Simulation summary

hexagonal AgBaSb [P6$_{3}$/mmc]; DFT (r2SCAN); ΔH$_{f}$: -0.93 eV atom⁻¹